Calculated properties

DD-RSH-CAM predicts that As replacing O in YAG (yttrium aluminum garnet) has a nearest-neighbour distance dNN of As (neighbour: O), charge +7 of 1.69 angstrom and an As dopant offset from the lattice site at q = +7 of 2.00 angstrom.